Calculated properties

Task: estimate the r²SCAN result for B₂S₆SnSr [#148].
Answer: electron mass (in the ab plane) 0.67 m_e and electron mass (along c) 3.1 m_e

Q: What does r²SCAN give for CuScSe₃Sr [#63]?
A: The electron mass (along a) is 0.43 m_e, the electron mass (along b) is 1.2 m_e and the electron mass (along c) is 1.4 m_e.

Task: estimate the r²SCAN result for PaOS [P4/nmm].
Answer: electron mass (in the ab plane) 4.4 m_e and electron mass (along c) 9.1 m_e

Task: estimate the r²SCAN result for hexagonal Dy(OH)3 [P63/m].
Answer: electron mass (in the ab plane) 0.61 m_e and electron mass (along c) 0.55 m_e

Task: estimate the r²SCAN+rVV10 result for Cs6H5F [C2/m].
Answer: electron mass (at 17° from the normal to the ab plane) 0.55 m_e and electron mass (across that direction) 0.58 m_e

Task: estimate the r²SCAN+rVV10 result for BaCuAs [I41md].
Answer: electron mass (in the ab plane) 0.15 m_e and electron mass (along c) 0.099 m_e

Q: What does r²SCAN give for CaMg4S5 [C2/m]?
A: The electron mass (at 3° from [10−1]) is 0.39 m_e, the electron mass (along b) is 0.44 m_e and the electron mass (at 22° from the normal to the ab plane) is 2.0 m_e.

Task: estimate the r²SCAN+rVV10 result for C₈H₂₀N₂O₄ [#2].
Answer: electron mass (at 4° from the normal to the ac plane) 5.6 m_e and electron mass (along [101]) 39 m_e

Task: estimate the r²SCAN+rVV10 result for GdPS₃Se [#11].
Answer: electron mass (at 3° from the normal to the bc plane) 0.95 m_e, electron mass (along b) 1.0 m_e and electron mass (at 3° from c) 2.5 m_e

Task: estimate the r²SCAN+U result for Co₂O₇P₂ [#2].
Answer: electron mass (at 8° from the normal to the bc plane) 20 m_e and electron mass (at 17° from c) 26 m_e

Q: What does r²SCAN give for O₂Sr [#136]?
A: The electron mass (in the ab plane) is 0.58 m_e and the electron mass (along c) is 28 m_e.

Q: What does r²SCAN+U+rVV10 give for F₆Mn [#2]?
A: The electron mass (at 9° from c) is 2.4 m_e and the electron mass (at 10° from b) is 12 m_e.

Task: estimate the r²SCAN+rVV10 result for C₁₄H₁₄B₂N₂O₁₂Pt [#2].
Answer: electron mass (along a) 3.2 m_e and electron mass (at 18° from [111]) 18 m_e

Q: What does r²SCAN+U give for B₂Li₄O₆V [#58]?
A: The electron mass (along c) is 0.43 m_e, the electron mass (along b) is 0.81 m_e and the electron mass (along a) is 0.83 m_e.

Task: estimate the r²SCAN result for O₂Sn [#87].
Answer: electron mass (in the ab plane) 0.36 m_e and electron mass (along c) 0.27 m_e
In the lab, O2Sn (P42/mnm) shows an electron mass of 0.23 m_e (along c, directional mass). In the lab, O2Sn (rutile, P42/mnm) shows an electron mass of 0.299 m_e (single crystal, 7e+15 carriers per cm³, in the basal plane).

Task: estimate the r²SCAN result for In₄K₁₄O₁₃ [#14].
Answer: electron mass (along b) 0.42 m_e, electron mass (at 5° from the normal to the bc plane) 0.44 m_e and electron mass (at 5° from c) 0.45 m_e